We ran r2SCAN on Cu4S7SeSn2Zn2 (No. 6) and found that its harmonic average of the effective mass of holes over crystal directions is 0.302 m_e, its maximum zone-centre phonon frequency ω_max of the modelled cell is 350.5 1/cm and its mixing energy relative to Cu2ZnSnS4 and Cu2ZnSnSe4 in the Pmn21 structure is 2.938 meV/atom. We ran r2SCAN on F5Li2OW (No. 8) and found that its formation energy per atom is -2.85 eV/atom. We ran r2SCAN on CdHgSTe3Zn2 (No. 38) and found that its formation energy per atom is -0.50 eV/atom. We ran DD-r2SCANH on B3N2As (I-4m2) (+0.75% uniaxial strain along [110]) and found that its theoretical bandgap energy is 1.91 eV. When barium triselenide (No. 7) is calculated with MS-PBEl (remark: doubtful: it relaxed to a cell whose proportions differ from the given one's by over 8%), the formation energy per atom is -1.10 eV/atom. We ran HSE06 on AsGa4NP2 (No. 121) (+3.6% [110]/[001] shear strain) and found that its theoretical bandgap energy is 1.42 eV. When GeMoO2 (No. 166) is calculated with HSE06, the lowest Γ-point phonon frequency excluding acoustic modes (imaginary reported as negative) is 82.35 1/cm. When CoGaMn2 (No. 216) (under biaxial strain of +0.8% in the (111) plane) is calculated with PBEsol+DMFT, the max. long-lived d moment (PM state) is 3.298 μB and the largest unscreened (instantaneous) d-shell local moment is 3.518 μB. When BaO8PdV2 (No. 147) is calculated with r2SCAN+D3(BJ)-ATM (remark: without LO-TO splitting), the highest-frequency Γ mode without LO–TO splitting is 945 1/cm. We ran PBEsol on Cl6CsV (No. 12) (remark: without LO-TO splitting) and found that its highest-frequency Γ mode without LO–TO splitting is 343 1/cm. When CuZnIn (F-43m) is calculated with r2SCAN, the average DOS within approximately ±0.2 eV of the Fermi level is 0.318 states/eV per atom, the mean Fermi speed is 13.23 10⁵ m/s, the intraband plasma frequency ω_p (isotropic average) is 9.177 eV and the product of resistivity and electron mean free path, averaged over directions is 7.954 10⁻¹⁶ Ω m². We ran r2SCAN+rVV10 on Z-phase CrNTa (under biaxial strain of -0.75% in the (001) plane) and found that its V/N is 10.9 A^3/atom. When BaF6W (No. 225) is calculated with PBEsol, the formation energy per atom is -2.86 eV/atom. We ran GW (G₀W₀@HSE06) on gallium monoxide (No. 71) (pressurized to 8 GPa) and found that its theoretical E_g^dir is 4.611 eV. When Ga4HgSb4Te (No. 160) (+2% uniaxial deformation along [11-20], cell otherwise fixed) is calculated with r2SCAN (remark: doubtful: the gap is so narrow that the bands may be crossed or inverted), the theoretical E_g^dir is 0.076 eV. We ran PET-OMAD-S (machine-learned potential) on Ba3MgGe2 (Pn-3m) and found that its formation energy per atom is -0.30 eV/atom. When CMgY3 (No. 221) (fixed MgY3O cell) is calculated with HSE06, the theoretical bandgap energy is 0.00 eV. When F6PbZn (No. 148) (+2% [1-100] uniaxial strain) is calculated with PBEsol (remark: without LO-TO splitting), the highest-frequency Γ mode without LO–TO splitting is 523 1/cm. We ran PBEsol on A15 Cr3Pt (Pm-3n) and found that its formation energy per atom is -0.02 eV/atom. When Ca3In2Ge (Cmmm) is calculated with r2SCAN, the intraband plasma frequency ω_p (isotropic average) is 3.784 eV and the product of resistivity and electron mean free path, averaged over directions is 29.58 10⁻¹⁶ Ω m². We ran r2SCAN on Ba2CaO8Ta2 (No. 166) and found that its formation energy per atom is -3.16 eV/atom. We ran HSE06 on F6InRh (No. 148) and found that its formation energy per atom is -2.22 eV/atom. We ran r2SCAN+SOC on GaGePt (No. 216) and found that its V/N is 17.6 A^3/atom. When Br4FeLi (No. 82) is calculated with PBEsol+SOC, the highest spin moment of any atom is 3.668 μB and the highest atom-resolved orbital moment m_L in absolute value is 0.067 μB.